| Crystal | Case | Functional | Remark | Infrared (IR) absorption intensity lost per simulation cell, as for one line of the same height [km/mol] |
|---|---|---|---|---|
| amorphous SiO2 surface with 4.1 OH groups per nm² | loss peak (mostly the O-H stretch of OH bonded to Si; the lower in wavenumber of 2 such) in the infrared difference spectrum (after less before, reacting groups only, field normal to the surface, 20 cm-1 line width) of the step O-H* + Si(nPr)(OMe)3 → O-Si(OMe)3* + C3H8, lateral cell size 1.5 nm² | r2SCAN+rVV10 | not checked against measurements; one small patch, and a learned potential made the glass; the product may have lower forms | 5.0 |